Computed values

Q: What does PBEsol give for Sc2InN3 (Immm) (+1.2% biaxial strain in the (001) plane)?
A: The strain energy is 4.229 meV atom⁻¹ and the average in-plane stress (σ_xx + σ_yy)/2 (tensile > 0) is 4.997 GPa.

Task: estimate the MACE-MPA-0 (machine-learned potential) result for a 2D form of AgInI₂ (-1.6% uniaxial strain along a shortest lattice vector).
Answer: strain energy 0.485 meV atom⁻¹ and uniaxial stress as force per unit width (positive for tension) -0.191 N/m